{"compound": "Al(N(CH3)2)3Cl adsorbed on Al/Cu-terminated η2-CuAl(001) (axes b < c < a)", "method": "rev-vdW-DF2", "shortest bond from adsorbate N to surface Al [Å]": 2.04, "longest Al-N bond length within the adsorbate [Å]": 1.98, "longest C-N bond length within the adsorbate [Å]": 1.50, "Al-Cl bond length within the adsorbate [Å]": 2.18}